η-trimanganese dinitride(110), 5.9 Å thick by HSE06 (remark: not the ground state) → WF 3.5 eV